| Formula | Symmetry | Case | Method | ε∞ (scissor-corrected to the HSE06 gap) | Static permittivity εs (HSE06-corrected band gap) |
|---|---|---|---|---|---|
| RbTlO2 | R-3m | carriers: electrons | PBEsol, with the gap widened to HSE06's | 4.5 | 13.6 |
| KAgO | I4/mmm | carriers: holes | PBEsol, with the gap widened to HSE06's | 3.4 | 5.8 |